Computed values

monoclinic TaNb3As2Sb2 (No. 8) by B3LYP -> calculated smallest direct gap 0.589 eV
orthorhombic FePtNi2 (No. 51) by RPBE -> net spin moment 1.2 μB per atom
orthorhombic MgZnHgTe3 (No. 44) by PBEsol -> volume per atom 32 Å³/atom
cubic Fe3GaN (No. 221) by AM05 (remark: doubtful: a missing or small moment may come from starting with too little spin, or none) -> electronic DOS in a window of about ±0.2 eV centered on the Fermi energy 1.145 states/eV per atom
orthorhombic Y2CoZn4Pb4 (No. 25) by PET-OMat-S (machine-learned potential) -> bulk modulus K 58 GPa
ZrHfP2Cl2, sheet by MS2 (remark: doubtful) -> CBM depth below vacuum 4.6 eV
tetragonal Cd7Ge (No. 123) by PBE (remark: doubtful: it includes the strain energy of another functional's geometry) -> E_f 0.1 eV per atom
orthorhombic Pb2ZrSnO6 (No. 38) by MACE-MPA-0 (machine-learned potential) -> volume per atom 15 Å³/atom
monoclinic In2GaAlO6 (No. 8), -3% biaxial strain in the (001) plane by PBEsol -> a 11.90 angstrom, cell parameter along the b axis 3.104 angstrom, c-axis lattice parameter 6.043 angstrom, density 6.314 g/cm^3, mean nearest-neighbour distance 1.906 angstrom, minimum distance from In to its nearest neighbors 2.027 angstrom
orthorhombic CsNbWO6 (No. 74) by r²SCANh -> calculated smallest direct gap 4.091 eV
rhombohedral CdNiSe2 (No. 160), +0.8% biaxial strain in the (0001) plane by PBE -> volume per atom 24 Å³/atom
trigonal NbReS2Se2 (No. 156) by PBE+D3(BJ) -> E_f -0.6 eV per atom
trigonal ScGe2SbTe5 (No. 156), -1% uniaxial strain along [11-20] by rev-vdW-DF2 (remark: doubtful) -> me* 0.18 m0
monoclinic HfTi3O8 (No. 12), -1.5% uniaxial strain along [001] by PBE -> longest Ti–neighbour distance in the first coordination sphere 2.036 angstrom, average strain perpendicular to the loading direction 0.536 %
trigonal HfZrNbN3 (No. 164), P-3m1 order with 33% unlike pairs by PBE -> electronic DOS in a window of about ±0.4 eV centered on the Fermi energy 0.357 states/eV per atom, total energy with respect to the P3m1-ordered phase -3.159 meV/atom
orthorhombic Pb2Si2Ge3C (No. 42) by PBE -> volume per atom 23 Å³/atom
gallium mononitride (GaN), +3.6% shear strain between [0001] and [11-20] by MS2 -> calculated smallest direct gap 1.723 eV [experiment: unstrained GaN (P63mc): band gap 3.4 eV (bulk)]
MgCd4S4Se (I-4m2) by PBE -> mh* (harmonic average over directions) 0.402 m0
monoclinic CuIn4AuSn4 (No. 5) by revPBE -> calculated Eg 0.0 eV
In3GaNAs3 (Pmm2) by MACE-MPA-0 (machine-learned potential) -> volume per atom 24 Å³/atom
ZrTi3Si4 (Pmm2) by PBEsol -> electronic DOS in a window of about ±0.2 eV centered on the Fermi energy 0.497 states/eV per atom
monoclinic PtCu5 (No. 12) by vdW-DF -> calculated Eg 0.0 eV
B20 RuGe, +1.5% biaxial strain in the (001) plane, other dimensions held by MACE-MPA-0+D3(BJ) (machine-learned potential) -> elastic strain energy 8.181 meV/atom, mean in-plane normal stress in the tension-positive convention 5.878 GPa
AlB2-type BaGa2 by PBEsol -> volume per atom 28 Å³/atom